Crystal & System & Functional & Remark & Ta 4f7/2 binding energy (referenced to the Fermi level, calibrated to one measured line) [eV] & Ta 4f7/2 core-level shift with respect to the substrate line [eV] & Initial-state part of BE(Ta 4f7/2) − BE(substrate Ta 4f7/2) [eV] & Ta 4f7/2 core-level shift from the substrate line (final-state part only) [eV] \\
\hline
bare Ta(110) & surface Ta atom (bonded to H and 10 Ta, and to O of the adsorbate; 0.1 Å above the adsorbate-free surface's top heavy atom) beside reacted OH (split into O (on Ta) and H (on Ta)), coverage 0.81 per nm² & r²SCAN ΔSCF on r²SCAN+rVV10 geometries & other products may be lower & 22.38 & 0.81 & 0.88 & -0.07 \\